First-principles data

When GeIn₂ (Fm-3m, cubic) is calculated with GGA-PBEsol, the calculated band gap is 0.00 eV.